a-InGaZnO<sub>4</sub> at a low density of 4.75 g/cm³, Zn atom (bonded to 3 O at 1.86 to 1.87 Å), non-defective cell, melt-quench realization 1 / HSE06 on r2SCAN geometries (remark: such values missed their lab check; a learned potential made the glass) / nuclear quadrupole coupling constant C_Q of ⁶⁷Zn 58.2 MHz